Computed values

When Ca6Mg23 (Fm-3m) is calculated with r2SCAN meta-GGA, the unscreened Drude plasma energy is 3.00 eV, the first (lowest) plasmon energy is 10.18 eV, the −ε1/ε2 at 633 nm is 1.6, the solar energy absorption of an opaque layer is 19 %, the visible light transmittance of a 10 nm film is 31 % and the mean imaginary dielectric constant ε₂ due to interband transitions at wavelengths of 800 to 2500 nm is 60.
We ran r2SCAN meta-GGA on CaY2Ag3In3 (Amm2) and found that its unscreened Drude plasma energy is 3.69 eV, its lowest of the three principal unscreened plasma energies is 2.67 eV, its first (lowest) plasmon energy is 11.03 eV, its −ε1/ε2 at 633 nm is 0.23, its solar energy absorption of an opaque layer is 41 % and its visible light transmittance of a 10 nm film is 28 %.
We ran r2SCAN meta-GGA on Cu9S5 (R-3m, rhombohedral) and found that its unscreened Drude plasma energy is 2.20 eV, its lowest of the three principal unscreened plasma energies is 1.41 eV, its first (lowest) plasmon energy is 1.08 eV, its width of the transparent region above the plasmon frequency is 0.00 eV, its solar energy absorption of an opaque layer is 69 % and its visible light transmittance of a 10 nm film is 49 %.
When Y3Pd12Sn (P4/mmm, tetragonal) is calculated with r2SCAN meta-GGA, the unscreened Drude plasma energy is 3.43 eV, the lowest of the three principal unscreened plasma energies is 2.97 eV, the first (lowest) plasmon energy is 9.48 eV, the solar energy absorption of an opaque layer is 47 %, the visible light transmittance of a 10 nm film is 21 % and the width of the energy range where the principal components of Re ε differ in sign is 0.00 eV.
When Y3Zr2Zn3 (Immm, orthorhombic) is calculated with r2SCAN meta-GGA, the unscreened Drude plasma energy is 2.93 eV, the lowest of the three principal unscreened plasma energies is 2.00 eV, the first (lowest) plasmon energy is 13.77 eV, the solar energy absorption of an opaque layer is 44 %, the visible light transmittance of a 10 nm film is 24 % and the width of the energy range where the principal components of Re ε differ in sign is 0.00 eV.
We ran r2SCAN meta-GGA on SrNiAs (I41md) and found that its unscreened Drude plasma energy is 3.29 eV, its lowest of the three principal unscreened plasma energies is 3.16 eV, its first (lowest) plasmon energy is 13.66 eV, its −ε1/ε2 at 633 nm is 0.42, its solar energy absorption of an opaque layer is 54 % and its visible light transmittance of a 10 nm film is 49 %.
We ran r2SCAN meta-GGA on BaPd4P2 (P42/mnm, tetragonal) and found that its unscreened Drude plasma energy is 3.80 eV, its lowest of the three principal unscreened plasma energies is 3.46 eV, its first (lowest) plasmon energy is 16.70 eV, its −ε1/ε2 at 633 nm is 0.08, its solar energy absorption of an opaque layer is 46 % and its visible light transmittance of a 10 nm film is 37 %.
When Pd8InGe2 (Immm, orthorhombic) is calculated with r2SCAN meta-GGA, the unscreened Drude plasma energy is 4.94 eV, the lowest of the three principal unscreened plasma energies is 4.46 eV, the −ε1/ε2 at 633 nm is 0.40, the solar energy absorption of an opaque layer is 35 %, the visible light transmittance of a 10 nm film is 24 % and the width of the energy range where the principal components of Re ε differ in sign is 0.00 eV.
We ran r2SCAN meta-GGA on Cu2PtSe4 (Imma, orthorhombic) and found that its unscreened Drude plasma energy is 2.52 eV, its lowest of the three principal unscreened plasma energies is 1.98 eV, its first (lowest) plasmon energy is 19.54 eV, its solar energy absorption of an opaque layer is 52 %, its visible light transmittance of a 10 nm film is 29 % and its width of the energy range where the principal components of Re ε differ in sign is 0.00 eV.
When Co2Cu (P-3m1, trigonal) is calculated with r2SCAN meta-GGA, the unscreened Drude plasma energy is 7.12 eV, the lowest of the three principal unscreened plasma energies is 6.88 eV, the first (lowest) plasmon energy is 11.41 eV, the −ε1/ε2 at 633 nm is 0.64, the solar energy absorption of an opaque layer is 30 % and the visible light transmittance of a 10 nm film is 23 %.
We ran r2SCAN meta-GGA on ScFeCoSi2 (I-4m2, tetragonal) and found that its unscreened Drude plasma energy is 4.43 eV, its lowest of the three principal unscreened plasma energies is 3.87 eV, its first (lowest) plasmon energy is 18.92 eV, its −ε1/ε2 at 633 nm is 0.07, its solar energy absorption of an opaque layer is 48 % and its visible light transmittance of a 10 nm film is 40 %.
When ordered YSe0.25S0.75 (P63/mmc, hexagonal) is calculated with r2SCAN meta-GGA, the unscreened Drude plasma energy is 3.09 eV, the lowest of the three principal unscreened plasma energies is 1.89 eV, the first (lowest) plasmon energy is 2.96 eV, the width of the transparent region above the plasmon frequency is 0.00 eV, the −ε1/ε2 at 633 nm is 1.9 and the solar energy absorption of an opaque layer is 32 %.
When NiPdRhS4 (Imma, orthorhombic) is calculated with r2SCAN meta-GGA, the unscreened Drude plasma energy is 2.81 eV, the lowest of the three principal unscreened plasma energies is 2.47 eV, the first (lowest) plasmon energy is 21.12 eV, the solar energy absorption of an opaque layer is 50 %, the visible light transmittance of a 10 nm film is 30 % and the width of the energy range where the principal components of Re ε differ in sign is 0.00 eV.
We ran r2SCAN meta-GGA on Nb2VRh9 (P4/mmm, tetragonal) and found that its unscreened Drude plasma energy is 5.29 eV, its lowest of the three principal unscreened plasma energies is 4.97 eV, its first (lowest) plasmon energy is 9.65 eV, its solar energy absorption of an opaque layer is 32 %, its visible light transmittance of a 10 nm film is 7 % and its width of the energy range where the principal components of Re ε differ in sign is 0.00 eV.
We ran r2SCAN meta-GGA on Sc6Pd5 (Cmmm, orthorhombic) and found that its unscreened Drude plasma energy is 4.18 eV, its lowest of the three principal unscreened plasma energies is 3.81 eV, its first (lowest) plasmon energy is 10.95 eV, its −ε1/ε2 at 633 nm is 0.75, its solar energy absorption of an opaque layer is 39 % and its visible light transmittance of a 10 nm film is 52 %.
When Sr2MgCu4Ge3 (P-4m2, tetragonal) is calculated with r2SCAN meta-GGA, the unscreened Drude plasma energy is 4.57 eV, the lowest of the three principal unscreened plasma energies is 4.27 eV, the first (lowest) plasmon energy is 13.45 eV, the −ε1/ε2 at 633 nm is 0.55, the solar energy absorption of an opaque layer is 41 % and the visible light transmittance of a 10 nm film is 42 %.
When AlB2-type ThNi2 is calculated with r2SCAN meta-GGA, the unscreened Drude plasma energy is 4.61 eV, the lowest of the three principal unscreened plasma energies is 4.55 eV, the first (lowest) plasmon energy is 13.23 eV, the −ε1/ε2 at 633 nm is 0.16, the solar energy absorption of an opaque layer is 39 % and the visible light transmittance of a 10 nm film is 20 %.
We ran r2SCAN meta-GGA on La3PtGa10 (Pmmm, orthorhombic) and found that its unscreened Drude plasma energy is 3.18 eV, its lowest of the three principal unscreened plasma energies is 1.98 eV, its first (lowest) plasmon energy is 13.64 eV, its solar energy absorption of an opaque layer is 44 %, its visible light transmittance of a 10 nm film is 21 % and its width of the energy range where the principal components of Re ε differ in sign is 0.00 eV.
When SrFeF6 (R-3m, rhombohedral) is calculated with r2SCAN+U, the unscreened Drude plasma energy is 1.70 eV, the lowest of the three principal unscreened plasma energies is 1.42 eV, the first (lowest) plasmon energy is 1.34 eV, the width of the transparent region above the plasmon frequency is 0.47 eV, the solar energy absorption of an opaque layer is 80 % and the visible light transmittance of a 10 nm film is 86 %.
When CdBiSb (C2, monoclinic) is calculated with r2SCAN+rVV10, the unscreened Drude plasma energy is 1.74 eV, the lowest of the three principal unscreened plasma energies is 0.84 eV, the first (lowest) plasmon energy is 12.14 eV, the −ε1/ε2 at 633 nm is 0.10, the solar energy absorption of an opaque layer is 34 % and the visible light transmittance of a 10 nm film is 12 %.
We ran r2SCAN meta-GGA on Ra2PtScO6 (Fm-3m) and found that its unscreened Drude plasma energy is 1.48 eV, its first (lowest) plasmon energy is 0.75 eV, its width of the transparent region above the plasmon frequency is 0.11 eV, its solar energy absorption of an opaque layer is 83 %, its visible light transmittance of a 10 nm film is 89 % and its mean imaginary dielectric constant ε₂ due to interband transitions at wavelengths of 800 to 2500 nm is 1.9.
When YAgGa (P-62m, hexagonal) is calculated with r2SCAN meta-GGA, the unscreened Drude plasma energy is 3.89 eV, the lowest of the three principal unscreened plasma energies is 3.18 eV, the first (lowest) plasmon energy is 13.12 eV, the solar energy absorption of an opaque layer is 44 %, the visible light transmittance of a 10 nm film is 29 % and the width of the energy range where the principal components of Re ε differ in sign is 0.00 eV.
When Rb2SbBr6 (Fm-3m, cubic) is calculated with r2SCAN+rVV10, the unscreened Drude plasma energy is 1.55 eV, the first (lowest) plasmon energy is 0.74 eV, the interband absorption onset energy is 2.04 eV, the width of the transparent region above the plasmon frequency is 1.30 eV, the solar energy absorption of an opaque layer is 87 % and the visible light transmittance of a 10 nm film is 90 %.
When TaCrPt2 (P4/mmm, tetragonal) is calculated with r2SCAN meta-GGA, the unscreened Drude plasma energy is 4.90 eV, the lowest of the three principal unscreened plasma energies is 4.40 eV, the first (lowest) plasmon energy is 14.13 eV, the solar energy absorption of an opaque layer is 42 %, the visible light transmittance of a 10 nm film is 15 % and the width of the energy range where the principal components of Re ε differ in sign is 0.00 eV.
When Ti6MnRu5 (Immm, orthorhombic) is calculated with r2SCAN meta-GGA, the unscreened Drude plasma energy is 4.58 eV, the lowest of the three principal unscreened plasma energies is 4.47 eV, the first (lowest) plasmon energy is 10.74 eV, the solar energy absorption of an opaque layer is 43 %, the visible light transmittance of a 10 nm film is 8 % and the width of the energy range where the principal components of Re ε differ in sign is 0.00 eV.
When V4C2PS (P-6m2, hexagonal) is calculated with r2SCAN meta-GGA, the unscreened Drude plasma energy is 4.02 eV, the lowest of the three principal unscreened plasma energies is 3.95 eV, the first (lowest) plasmon energy is 23.44 eV, the solar energy absorption of an opaque layer is 42 %, the visible light transmittance of a 10 nm film is 26 % and the width of the energy range where the principal components of Re ε differ in sign is 0.00 eV.
We ran r2SCAN meta-GGA on Ba2AgZn4Ge3 (P-4m2, tetragonal) and found that its unscreened Drude plasma energy is 3.24 eV, its lowest of the three principal unscreened plasma energies is 2.60 eV, its first (lowest) plasmon energy is 11.68 eV, its solar energy absorption of an opaque layer is 46 %, its visible light transmittance of a 10 nm film is 19 % and its width of the energy range where the principal components of Re ε differ in sign is 0.02 eV.
When LaIrAl5 (P4/mmm, tetragonal) is calculated with r2SCAN meta-GGA, the unscreened Drude plasma energy is 4.59 eV, the lowest of the three principal unscreened plasma energies is 2.88 eV, the first (lowest) plasmon energy is 15.26 eV, the −ε1/ε2 at 633 nm is 0.01, the solar energy absorption of an opaque layer is 44 % and the visible light transmittance of a 10 nm film is 28 %.
When La2RuZn2 (C2/m, monoclinic) is calculated with r2SCAN meta-GGA, the unscreened Drude plasma energy is 2.75 eV, the lowest of the three principal unscreened plasma energies is 2.20 eV, the first (lowest) plasmon energy is 12.11 eV, the −ε1/ε2 at 633 nm is 0.18, the solar energy absorption of an opaque layer is 40 % and the visible light transmittance of a 10 nm film is 22 %.
When Mg8Pd2Zn (C2/m, monoclinic) is calculated with r2SCAN meta-GGA, the unscreened Drude plasma energy is 5.95 eV, the lowest of the three principal unscreened plasma energies is 4.96 eV, the first (lowest) plasmon energy is 11.35 eV, the −ε1/ε2 at 633 nm is 1.4, the solar energy absorption of an opaque layer is 21 % and the visible light transmittance of a 10 nm film is 26 %.
When BaAu3Sn4 (P4/mmm) is calculated with r2SCAN meta-GGA, the unscreened Drude plasma energy is 4.91 eV, the lowest of the three principal unscreened plasma energies is 2.48 eV, the first (lowest) plasmon energy is 11.62 eV, the −ε1/ε2 at 633 nm is 0.33, the solar energy absorption of an opaque layer is 33 % and the visible light transmittance of a 10 nm film is 25 %.
We ran r2SCAN meta-GGA on V5Ru6Rh (Immm, orthorhombic) and found that its unscreened Drude plasma energy is 3.18 eV, its lowest of the three principal unscreened plasma energies is 2.83 eV, its first (lowest) plasmon energy is 10.92 eV, its solar energy absorption of an opaque layer is 34 %, its visible light transmittance of a 10 nm film is 7 % and its width of the energy range where the principal components of Re ε differ in sign is 0.00 eV.